Relaxed structures from a DFT study of Mg on Al's site next to Mg on Al's site in Al2O3 (R-3c)

They can include metastable forms, forms that only their symmetry keeps from distorting, and reference structures, such as a clean host or a free molecule. Many lattices were held, and may come from another functional. Learned potentials proposed many of the starting structures, and made any amorphous part.

A supercell with the defect (74 Al, 2 Mg and 114 O atoms, charge +1, net moment 3 μB), relaxed in HSE06:
190
Lattice="4.7596 10.9917 -4.3321 7.1393 -9.6178 -4.3321 -11.8989 -1.374 -4.3321" pbc="T T T"
O 0.703 -1.393 -11.715
Al -0.06 0.117 -11.001
Al -2.414 1.379 -10.588
Al 2.417 1.406 -10.613
Al -0.047 -2.761 -10.529
O -3.097 -5.388 -9.763
O 1.639 -2.85 -9.753
O 4.022 -1.262 -9.76
O 1.46 -0.016 -9.779
O -3.111 2.859 -9.751
O -0.918 4.115 -9.756
O -3.1 5.358 -9.766
O -0.933 -4.133 -9.723
O -3.122 -2.865 -9.726
O -0.749 -1.246 -9.688
O -3.31 -0.001 -9.739
O 6.213 0.004 -9.747
O -0.753 1.278 -9.725
O 4.039 1.278 -9.72
O 1.652 2.854 -9.747
Al -4.752 -5.495 -8.916
Al 0.004 -5.501 -8.893
Al -2.4 -1.376 -8.885
Al 2.39 -1.385 -8.898
Al 7.131 -1.368 -8.904
Al -4.737 2.72 -8.891
Al 0.001 2.752 -8.899
Al 4.76 2.752 -8.904
Al -2.39 6.857 -8.917
Al -4.755 -8.237 -8.437
Al -2.379 -4.12 -8.412
Al 2.386 -4.132 -8.42
Al -4.761 -0.009 -8.416
Al -0.027 -0.021 -8.38
Al 4.758 0.007 -8.427
Al 9.52 0.013 -8.411
Al -2.379 4.112 -8.421
Al 2.372 4.104 -8.44
Mg -4.681 8.318 -8.359
O -3.845 -9.599 -7.576
O -6.408 -8.356 -7.587
O -1.651 -8.301 -7.594
O -4.032 -6.752 -7.594
O 0.733 -6.752 -7.573
O -6.213 -5.498 -7.593
O -1.452 -5.484 -7.572
O 3.305 -5.499 -7.574
O -4.028 -4.238 -7.585
O 0.734 -4.231 -7.576
O 5.494 -4.234 -7.591
O -6.396 -2.634 -7.603
O -1.654 -2.64 -7.561
O 3.106 -2.639 -7.583
O 7.869 -2.633 -7.586
O -3.838 -1.379 -7.573
O 0.926 -1.377 -7.57
O 5.68 -1.371 -7.589
O -6.406 -0.117 -7.58
O -1.662 -0.115 -7.553
O 3.103 -0.111 -7.59
O 7.864 -0.109 -7.579
O -4.022 1.47 -7.576
O 0.733 1.47 -7.591
O 5.492 1.488 -7.575
O 10.238 1.504 -7.562
O -6.192 2.702 -7.554
O -1.456 2.743 -7.579
O 3.306 2.755 -7.571
O 8.056 2.751 -7.576
O -4.03 3.982 -7.578
O 0.727 3.997 -7.587
O 5.493 4.004 -7.584
O -1.639 5.588 -7.595
O 3.082 5.592 -7.616
O -3.804 6.773 -7.589
O 0.894 6.858 -7.603
O -1.668 8.134 -7.594
O 10.414 -1.328 -7.5
O -6.402 5.575 -7.539
O -3.97 9.875 -7.546
Al -2.384 -6.853 -6.75
Al 4.767 -2.747 -6.754
Al 4.719 5.425 -6.76
Al -7.103 -6.881 -6.747
Al 2.388 -6.872 -6.745
Al -4.76 -2.756 -6.743
Al 0 -2.753 -6.738
Al 9.506 -2.735 -6.726
Al -7.137 1.349 -6.719
Al -2.379 1.373 -6.729
Al 2.381 1.374 -6.743
Al 7.138 1.368 -6.736
Al -4.75 5.475 -6.733
Al -0.027 5.469 -6.748
Al -2.366 9.633 -6.733
Al 2.377 -9.61 -6.254
Al -4.764 -5.496 -6.269
Al 0.002 -5.499 -6.253
Al 4.774 -5.502 -6.27
Al -7.125 -1.383 -6.269
Al 2.382 -1.371 -6.255
Al 7.139 -1.369 -6.257
Al 0 2.742 -6.257
Al 4.768 2.725 -6.26
Al 7.201 6.752 -6.315
Al -2.39 6.861 -6.273
Al 2.251 6.879 -6.331
Al -2.383 -1.373 -6.242
Al -9.52 2.733 -6.246
Al -4.749 2.732 -6.237
O 6.422 8.248 -5.598
O -8.036 -2.796 -5.499
O -10.255 -1.474 -5.458
O 3.916 6.694 -5.534
O 4.009 -9.712 -5.404
O 1.65 -8.118 -5.414
O 6.408 -8.114 -5.421
O -0.921 -6.867 -5.412
O 3.837 -6.863 -5.417
O -3.116 -5.616 -5.432
O 1.646 -5.585 -5.391
O 6.421 -5.602 -5.427
O -5.489 -4.014 -5.425
O -0.719 -4.011 -5.397
O 4.055 -4.014 -5.441
O -3.296 -2.754 -5.406
O 1.456 -2.755 -5.407
O 6.224 -2.748 -5.425
O -5.485 -1.489 -5.414
O -0.727 -1.489 -5.401
O 4.035 -1.485 -5.428
O -7.862 0.11 -5.424
O -3.109 0.111 -5.405
O 1.652 0.112 -5.416
O 6.41 0.114 -5.418
O -10.438 1.37 -5.423
O -5.679 1.368 -5.399
O -0.918 1.374 -5.419
O 3.838 1.379 -5.417
O -7.863 2.648 -5.429
O -3.102 2.632 -5.409
O 1.656 2.641 -5.421
O 6.408 2.635 -5.409
O -5.482 4.223 -5.4
O -0.725 4.229 -5.418
O 4.036 4.249 -5.403
O -3.303 5.488 -5.403
O 1.446 5.494 -5.434
O 6.202 5.477 -5.398
O -0.732 6.758 -5.426
O 1.643 8.357 -5.413
O 3.797 9.7 -5.407
Al 4.763 -8.236 -4.579
Al -2.384 -4.145 -4.606
Al 2.432 -4.104 -4.625
Al -9.517 -0.008 -4.581
Al -4.755 -0.002 -4.562
Al 0.002 0.011 -4.57
Al 4.763 -0.001 -4.581
Al -2.375 4.121 -4.574
Al 2.374 4.133 -4.577
Mg 4.716 8.217 -4.565
Al 2.383 -6.882 -4.107
Al -4.776 -2.743 -4.1
Al -0.008 -2.73 -4.098
Al 4.78 -2.745 -4.106
Al -7.137 1.374 -4.08
Al -2.377 1.375 -4.089
Al 2.383 1.386 -4.098
Al -0.004 5.505 -4.098
Al 4.852 5.435 -4
O 3.115 -5.4 -3.267
O 3.116 -2.885 -3.302
O -1.451 0.006 -3.258
O 3.316 0.014 -3.274
O 0.731 1.273 -3.265
O -1.643 2.864 -3.254
O 3.118 2.882 -3.253
O 0.942 4.138 -3.255
O 3.142 5.445 -3.315
O 0.871 -4.103 -3.156
O -1.648 -2.867 -3.217
O -4.027 -1.267 -3.243
O 0.739 -1.276 -3.24
O -6.2 0.012 -3.24
O -4.022 1.265 -3.244
Al 2.422 -1.351 -2.441
Al -2.379 -1.341 -2.383
Al 0.006 2.753 -2.416
Al 0.004 0.016 -1.92

A supercell with the defect (74 Al, 2 Mg and 114 O atoms, charge +1, net moment 1 μB), relaxed in HSE06:
190
Lattice="4.7596 10.9917 -4.3321 7.1393 -9.6178 -4.3321 -11.8989 -1.374 -4.3321" pbc="T T T"
O 0.675 -1.378 -11.66
Al -0.09 0.121 -11.022
Al -2.421 1.372 -10.589
Al 2.439 1.421 -10.648
Al -0.038 -2.752 -10.534
O 4.028 -1.262 -9.752
O 1.488 -0.047 -9.825
O 6.218 -0.006 -9.761
O 1.663 2.843 -9.758
O -0.895 4.09 -9.752
O -3.059 5.293 -9.751
O -3.115 -5.381 -9.743
O -0.934 -4.127 -9.724
O -3.132 -2.867 -9.723
O 1.645 -2.868 -9.722
O -0.762 -1.246 -9.67
O -3.312 -0.009 -9.743
O -0.744 1.265 -9.727
O 4.045 1.274 -9.734
O -3.106 2.832 -9.739
Al -4.761 -5.495 -8.905
Al -0.001 -5.495 -8.895
Al -2.412 -1.389 -8.883
Al 2.396 -1.409 -8.885
Al 7.146 -1.374 -8.909
Al 0.026 2.737 -8.9
Al -4.763 2.756 -8.898
Al 4.762 2.757 -8.904
Al -2.357 6.709 -8.802
Al -4.75 -8.236 -8.439
Al -2.391 -4.125 -8.413
Al 2.384 -4.142 -8.406
Al -4.74 0.019 -8.447
Al -0.063 -0.036 -8.373
Al 4.76 0.006 -8.434
Al 9.523 0.005 -8.418
Al -2.366 4.052 -8.414
Al 2.389 4.117 -8.432
Mg -4.74 8.291 -8.16
O -3.837 -9.61 -7.59
O -6.398 -8.368 -7.582
O -1.651 -8.302 -7.609
O -4.033 -6.753 -7.587
O 0.729 -6.754 -7.58
O -6.216 -5.495 -7.584
O -1.459 -5.485 -7.575
O 3.305 -5.506 -7.564
O -4.044 -4.235 -7.571
O 0.727 -4.235 -7.572
O 5.501 -4.236 -7.577
O -1.673 -2.643 -7.557
O 3.107 -2.639 -7.575
O 7.865 -2.634 -7.579
O -3.867 -1.376 -7.573
O 0.919 -1.374 -7.579
O 5.677 -1.373 -7.589
O 3.097 -0.114 -7.601
O 7.86 -0.109 -7.586
O -6.399 -0.036 -7.641
O 0.742 1.445 -7.611
O -4.032 1.482 -7.575
O 5.489 1.487 -7.583
O 10.22 1.504 -7.568
O -1.44 2.715 -7.572
O 3.308 2.749 -7.588
O -6.21 2.781 -7.591
O 8.055 2.753 -7.581
O -4.012 3.979 -7.564
O 0.743 3.982 -7.581
O 5.494 4.022 -7.583
O -1.608 5.535 -7.568
O -6.376 5.625 -7.552
O 3.103 5.6 -7.604
O 0.913 6.862 -7.581
O -1.692 8.121 -7.628
O -6.444 -2.609 -7.547
O 10.409 -1.328 -7.498
O -1.686 -0.118 -7.549
O -3.754 6.743 -7.49
Al 4.766 -2.753 -6.752
Al 2.385 1.376 -6.758
Al 7.134 1.375 -6.754
Al -7.143 1.452 -6.756
Al -7.087 -6.9 -6.739
Al -2.383 -6.851 -6.748
Al 2.38 -6.871 -6.738
Al -4.767 -2.763 -6.729
Al -0.014 -2.754 -6.738
Al 9.511 -2.739 -6.727
Al -2.391 1.368 -6.719
Al -4.755 5.456 -6.71
Al 0.021 5.472 -6.73
Al 4.748 5.496 -6.734
Al -2.35 9.631 -6.739
Al -7.021 -1.19 -6.409
Al 2.382 -9.608 -6.254
Al -4.763 -5.503 -6.257
Al -0.002 -5.497 -6.254
Al 4.765 -5.501 -6.256
Al 2.37 -1.375 -6.263
Al 7.141 -1.373 -6.266
Al -4.747 2.742 -6.25
Al -0.003 2.742 -6.252
Al -9.528 2.762 -6.262
Al 4.767 2.756 -6.266
Al 7.247 6.768 -6.348
Al 2.381 6.863 -6.262
Al -2.399 -1.38 -6.24
Al -2.392 6.836 -6.208
O -9.717 -3.943 -5.457
O -10.244 -1.478 -5.486
O -7.857 0.101 -5.451
O 4.007 6.664 -5.458
O 4.011 -9.718 -5.411
O 1.65 -8.123 -5.415
O 6.407 -8.109 -5.419
O -0.923 -6.867 -5.418
O 3.837 -6.869 -5.414
O -3.117 -5.612 -5.419
O 1.648 -5.597 -5.407
O 6.415 -5.6 -5.417
O -5.529 -4.021 -5.408
O -0.731 -4.014 -5.403
O 4.042 -4.008 -5.439
O -8.399 -3.21 -5.439
O -3.333 -2.754 -5.407
O 1.445 -2.746 -5.428
O 6.213 -2.733 -5.404
O -5.529 -1.479 -5.423
O -0.74 -1.49 -5.415
O 4.03 -1.475 -5.435
O -3.123 0.105 -5.404
O 1.654 0.104 -5.405
O 6.408 0.112 -5.424
O -10.437 1.375 -5.43
O -5.688 1.375 -5.423
O -0.921 1.368 -5.421
O 3.831 1.376 -5.439
O -7.868 2.643 -5.426
O -3.103 2.625 -5.404
O 1.654 2.635 -5.429
O 6.42 2.646 -5.428
O -5.485 4.218 -5.399
O -0.719 4.222 -5.406
O 4.047 4.21 -5.412
O -3.296 5.467 -5.36
O 1.455 5.49 -5.421
O 6.25 5.526 -5.418
O -0.727 6.757 -5.419
O 1.665 8.353 -5.407
O 3.81 9.709 -5.419
Al 4.758 0.009 -4.655
Al 4.756 -8.238 -4.58
Al -2.392 -4.132 -4.567
Al 2.392 -4.105 -4.62
Al -9.519 -0.019 -4.615
Al -4.762 0.008 -4.556
Al -0.017 0.001 -4.579
Al -2.368 4.107 -4.557
Al 2.395 4.135 -4.582
Mg 4.709 8.221 -4.601
Al 2.38 -6.872 -4.102
Al -4.775 -2.76 -4.083
Al -0.018 -2.766 -4.102
Al 4.771 -2.749 -4.112
Al -7.138 1.383 -4.091
Al -2.384 1.374 -4.084
Al 2.369 1.41 -4.118
Al 0.005 5.494 -4.09
Al 4.764 5.536 -4.094
O 3.151 -5.399 -3.275
O 3.114 -2.849 -3.338
O 0.705 -1.283 -3.259
O -6.201 0.016 -3.252
O -1.46 0.009 -3.261
O 3.345 0.036 -3.261
O 0.728 1.266 -3.269
O 3.11 2.872 -3.261
O 0.93 4.125 -3.253
O 0.951 -4.091 -3.206
O -1.655 -2.86 -3.245
O -4.041 -1.27 -3.25
O -8.697 -1.112 -3.247
O -4.029 1.265 -3.246
O -1.647 2.858 -3.248
O 3.112 5.399 -3.246
Al 2.349 -1.288 -2.573
Al -2.377 -1.362 -2.399
Al 0.005 2.756 -2.415
Al -0.012 0.034 -1.918
